{"formula": "B1 AgBr", "xc": "PBE0", "isotropic shear modulus [GPa]": 9.51, "isotropic Young's modulus [GPa]": 26.4, "isotropic Poisson's ratio": 0.388, "elastic constant C11 [GPa]": 55.1, "elastic constant C12 [GPa]": 31.6, "elastic constant C13 [GPa]": 31.6, "experiment": "shear modulus = 8.8 GPa, Young's modulus = 25.3 GPa, Poisson's ratio = 0.401 (isotropic-solid value), C11 = 56.3 GPa (bromyrite, single crystal, 299 K), C12 = 32.8 GPa (cubic, single crystal, 298 K)"}